Simulation summary

Within r²SCAN, the Σ75 (7-51)[11-2] symmetric tilt grain boundary in rock-salt TiC is found to have a shortest C-C distance of 1.37 Å, a shortest C-Ti distance of 1.97 Å and a shortest Ti-Ti distance of 2.76 Å.

Within r²SCAN, the Σ3 (55$\bar{1}$)_1/(117)_2 ATGB (rotation axis [1$\bar{1}$0]) in diamond-cubic C (remark: the boundary was relaxed in a higher electronic state) is found to have a shortest C-C distance of 1.43 Å.